| Compound | Symmetry | Functional | net magnetization [Bohr magnetons per atom] |
|---|---|---|---|
| Zn3MnSeTe3 | Amm2, no. 38 | BLYP | 0.62 |